compound & symmetry & case & method & remark & result \\
\hline
cubic GaAs & - & B–As defect pair (B_Ga–As_Ga), ground-state structure at each charge state q & DD-r²SCAN & - & relaxation volume ΔV_rel of the +2 charge state, Fermi energy at the valence band edge -14.1 Å³; relaxation volume of the defect with charge +2, electron chemical potential at the CBM 22.4 Å³; minimum dE_f/dε over defect orientations for biaxial tensile strain in the (001) plane, q = +2, EF at the VBM 73 meV/%; largest (most positive) strain derivative of the formation energy among defect orientations, (001) biaxial tension, charge state +2, Fermi level at the valence band maximum 81 meV/%; strain sensitivity of the defect formation energy under [110] uniaxial tensile stress, signed minimum over orientations (q = +2, Fermi level at VBM) 34 meV/%; max. dE_f/dε over orientations (uniaxial stress ∥ [110], tensile ε > 0, q = +2, EF = E_VBM) 41 meV/% \\
θ-Al2O3 & C2/m & Ga on Al's site next to a vacancy of O, in its lowest form at each charge & DD-r²SCAN & not checked against measurements & relaxation volume in charge state 0 -0.2 Å³; dE_f/dε for biaxial strain in the (001) plane, tension positive, q = 0 43 meV/%; slope of defect formation energy vs. axial tensile strain, uniaxial stress in the [100] direction, q = 0 -37 meV/% \\
diamond (C) & - & Mg–Be defect pair (Mg_C–Be_C), ground-state structure at each charge state q & hybrid DFT (HSE06) & - & relaxation volume in charge state 0 10.4 Å³; dE_f/dε for biaxial strain in the (001) plane, tension positive, q = 0 -537 meV/%; strain sensitivity of the defect formation energy under [110] uniaxial tensile stress, signed minimum over orientations (q = 0) -304 meV/%; strain sensitivity of the defect formation energy under [110] uniaxial tensile stress, signed maximum over orientations (q = 0) -228 meV/% \\
Ni-Al compound Ni2Al3 & P-3m1 & interstitial N atom, additional low-energy N_i geometry, neighbors Al ×4 and Ni ×1, nearest perfect-crystal Ni site 1.58 Å away & DFT (r2SCAN) & rough, from a coarse k-mesh & relaxation volume 7.1 Å³ \\